Simulation summary

## gas-phase abstraction pathway from IrCl3 + SiH3 to IrCl2 + SiH3Cl
ωB97X-D3(BJ) results
first reactant's reacting Ir–Cl bond length: 2.18 Å
Ir–Cl Mayer bond order in the first reactant (reacting bond): 1.14
q(Ir) (Hirshfeld, reactant 1): 0.28 e

## gas-phase protolysis Ir(MeCp)(chd) + HCl → Ir(chd)Cl + MeCpH, MeCpH: 1-methylcyclopentadiene, chd: 1,3-cyclohexadiene
ωB97X-D3(BJ) results
new Ir–Cl bond length in the first product: 2.24 Å
Mayer bond index for the Ir-Cl bond formed in the first product: 0.96
q_Hirshfeld(Ir) in product 1: 0.15 e
d(H–C) of the new bond in the second product: 1.11 Å
MBO(H–C) for the new bond in the second product: 0.92